{"formula": "TiSSe", "sg": "Cmc21", "xc": "rVV10", "average volume per atom [Å³/atom]": 21.3}
{"formula": "hexagonal Rh-Sn compound RhSn(11-20)", "sg": "P63/mmc", "case": "thickness t = 7.8 Å", "xc": "r2SCAN+SOC", "N(E) within ~0.2 eV of EF [states/eV per atom]": 0.369}
{"formula": "orthorhombic NbYN2O(010)", "sg": "Pmc21", "case": "thickness t = 12.3 Å", "xc": "DFT (r2SCAN)", "IP [eV]": 5.32}
{"formula": "Nb2Mo3N5", "sg": "P-6m2", "case": "C substituting for N (site 3 of 3), 1 in 20", "xc": "DFT (PBEsol)", "energy of substitution [eV]": 0.07}